Calculated properties

HSE06 hybrid DFT run on InGaZnO4 (IGZO) [#10], cobalt-for-gallium substitution (Co_Ga), Ga and Zn ordered in rows, charge -1, spin 3/2, about Cs symmetry, nucleus: Ga with 5 O at 1.85 to 2.20 Å, 3.31 Å from the atom with the most spin, mean of 2 alike (remark: the isotropic part lacks core polarization) finished: principal value of A(⁶⁹Ga) closest to zero = 6.49 MHz, gallium-69 hyperfine parameter along the principal axis of second-strongest coupling = 7.37 MHz, principal value of A(⁶⁹Ga) with the greatest magnitude = 8.52 MHz
r2SCAN+rVV10//rev-vdW-DF2 run on Ru(cyclo[CCHCHCHCHCH]) adsorbed on Ru/Si-terminated CsCl-type RuSi(110) precovered with 14.4 Si per nm², surface cell area 0.97 nm² (remark: the same calculation in rev-vdW-DF2 missed its lab check on clean surfaces; the surface itself rearranges; it binds differently on the clean surface) finished: shift in adsorption energy vs. the clean surface (positive if weaker) = -1.54 eV